* amorphous Ti38B25N37 with one added Pd atom, relaxed from the largest voids, mean over sites: r2SCAN (remark: a learned potential made the glass) Bader charge of Pd (at rest) -0.23 e, Bader volume of Pd (at rest) 16.4 Å³, magnetic moment of Pd (at rest) 0 μB, distance from Pd to its nearest atom (at rest) 2.09 Å
* Pd(111) (clean surface), surface Pd atom (bonded to 9 Pd, and to O of the adsorbate; level with the adsorbate-free surface's top heavy atom) beside intact adsorbed Mo(CO)6, coverage 0.95 per nm²: r2SCAN on r2SCAN+rVV10 geometries (remark: at best metastable, as a reacted form is lower) Bader charge of Pd (ground state) 0.11 e, Bader charge of Pd (with the core hole, counting its charge) 0.27 e